First-principles data

P-site Cl (Cl<sub>P</sub>) in zincblende GaP in F-43m, cubic (charge 0, atom: Cl with 4 Ga at 2.37 to 2.90 Å, part of the defect) was studied in PBEsol ΔSCF on r2SCAN geometries (remark: such values missed their lab check, which had only other elements; one k-point can split like atoms by about 0.3 eV), where its core-level Cl 2p binding-energy shift (relative to Cl on P's site at charge +2) equals -1.14 eV.
Within r2SCAN ΔSCF, the Cl–Si complex (Cl<sub>O</sub>–Si<sub>Zr</sub>) in m-O<sub>2</sub>Zr (charge -1, on the O site with 3 Zr at 2.05 to 2.16 Å, atom: Cl with 4 Zr at 2.55 to 3.13 Å, 1 Si at 2.68 Å and 9 O at 2.78 to 3.09 Å, part of the defect) (remark: such values missed their lab check, which had only other elements) is found to have a core-level Cl 2p binding-energy shift (relative to Cl on O's site at charge +1) of -1.19 eV, an initial-state part of the Cl 2p shift (relative to Cl on O's site at charge +1) of -0.91 eV and a final-state (screening) part of the Cl 2p shift (relative to Cl on O's site at charge +1) of -0.28 eV.